Computed values

When B11 AgTi is calculated with r²SCAN, the rigidity modulus is 47 GPa and the Young's modulus is 124 GPa.